Li2CdPb (R-3m); r2SCAN; formation energy per atom -0.28 eV per atom
cerium vanadium oxide (CeVO4) (#152); r2SCAN; maximum local magnetic moment 0.94 μB; magnetisation μ0M 0.11 T; min(E_non-FM) − EFM 0.0 meV per magnetic atom
manganese oxide (MnO2) (#205); r²SCAN+U; bulk modulus B0 260 GPa [expt.: MnO2 (phase not stated): bulk modulus 340 GPa (polycrystal, adiabatic, Birch-Murnaghan fit, initial density 4.31 g/cm3, shock-wave Hugoniot)]
Co2O(PO4) (C2/c); r²SCAN+rVV10; calculated smallest direct gap 0.39 eV
NaYbSi2O6 (#15); r2SCAN; cell volume per atom 12.3 Å3/atom
Rb2Co2O5 (C2); r²SCAN+U; maximum local magnetic moment 2.75 μB; magnetisation μ0M 0.00 T; min(E_non-FM) − EFM -451 meV per magnetic atom
rubidium lithium indium bromide (RbLi2InBr4) (#38); r²SCAN+rVV10; net magnetic moment μ 0.00 μB/atom
lithium barium niobium oxide (LiBaNbO4) (#173); PBE; net magnetic moment μ 0.00 μB/atom
K4Ba7Te8 (C2/m); r²SCAN+rVV10; calculated band gap 0.00 eV
Pu3Ga4Al5 (P4/mmm); r2SCAN; maximum local magnetic moment 4.99 μB; magnetisation μ0M 0.00 T; abs((N_↑ − N_↓)/(N_↑ + N_↓)) at EF 0.0 %; min(E_non-FM) − EFM -205.9 meV per magnetic atom
rubidium strontium platinum oxide (Rb2SrPtO4) (#13); r2SCAN; calculated band gap 1.46 eV
CsSi2O3N (Imma); r²SCAN+rVV10; formation energy per atom -2.48 eV per atom
chromium manganese boride (Cr2MnB3) (#63); r2SCAN; relative increase in magnetic moments upon 1% volume expansion 3.14 %
Gd3FeAl5 intermetallic (#164); r2SCAN; net magnetic moment μ 2.25 μB/atom
indium aluminum oxide (InAlO3) (#12); PBE; formation energy per atom -2.24 eV per atom
Cs2AuSn2 intermetallic (#82); HSE06; calculated band gap 1.49 eV